Simulation summary

We ran DD-r2SCAN on iron at the titanium position in anatase (titanium(IV) oxide) (spin-polarized, total moment 4 μB at charge state 0 and 5 μB at charge state -1) (remark: the host also self-traps holes; such barriers missed their lab check, and real ones can be far lower) and found that its Marcus barrier for valence-band hole capture by the -1 charge state is 0.00 eV. When N on Si's site next to Pt on Si's site in diamond cubic Si in Fd-3m (net spin 0 μB at charge +1 and 1 μB at charge 0) is calculated with HSE06 (remark: one charge is never the lowest (negative U); such barriers missed their lab check, and real ones can be far lower), the Marcus-theory energy barrier to electron capture, initial charge +1 is 0.47 eV, the classical h⁺ capture barrier (CCD curve crossing, q_initial = 0) is 0.39 eV and the Marcus barrier for valence-band hole capture by the 0 charge state is 0.36 eV. We ran HSE06 on a carbon–magnesium defect pair (C_Si–Mg_Si) in 4H-carborundum (hexagonal and quasi-cubic Si sites, net spin 2 μB at charge 0 and 1 μB at charge -1, metastable configuration at charge -1) (remark: the spin is unsure; such barriers missed their lab check, and real ones can be far lower) and found that its Marcus barrier for valence-band hole capture by the -1 charge state is 0.11 eV. We ran r²SCAN on rhenium at the aluminum position in corundum (aluminum(III) oxide) (spin-polarized, total moment 2 μB at charge state 0 and 1 μB at charge state -1) (remark: a lower electronic state was found; the carrier changes its orbital on the way; such barriers missed their lab check, and real ones can be far lower) and found that its Marcus-theory energy barrier to electron capture, initial charge 0 is 0.11 eV.